[PBEsol] monoclinic WO3 (space group P2_1/c, no. 14), shear strain of +3.6% between the [010] and [100] directions (remark: doubtful: the cells may differ in a second way, such as a distortion that only some of them made, so their differences needn't come from the stated change): electron effective mass m* = 0.41 m_0 [observed: unstrained WO3 (P21/c): electron mass 0.9 m_e (298 K, approximate value)]
[r2SCAN] HfSeO5 (space group Pnma): electron effective mass m* = 0.65 m_0